At the r²SCAN with semicore states level, an O atom (bonded to 4 Zn at 1.91 to 2.02 Å) in amorphous In-Zn oxide (In:Zn = 1:3) (defect-free, quenched sample 5) (remark: such values missed their lab check; a learned potential made the glass) shows a ¹⁷O C_Q of -1.76 MHz.